{"compound": "YInB2O6", "space_group": "R-3, rhombohedral", "method": "G0W0 with the Bethe-Salpeter equation (from r2SCAN)", "remark": "estimated for the indirect exciton, with the direct one at 6.62 eV", "calculated G0W0+BSE optical gap [eV]": 6.15}
{"compound": "Ca2Pb3O8", "space_group": "R-3m", "method": "G0W0 with the Bethe-Salpeter equation (from r2SCAN)", "remark": "estimated for the indirect exciton, with the direct one at 2.33 eV", "calculated G0W0+BSE optical gap [eV]": 2.24}